First-principles data

| formula | space group | system | method | remark | mean electron effective mass [m_e] |
|---|---|---|---|---|---|
| Mg2 N3 Nb1 | Cmce | - | PBEsol | doubtful | 0.78 |
| C10H6S2 | P-1 | P = 0.5 GPa | rVV10 | - | 1.40 |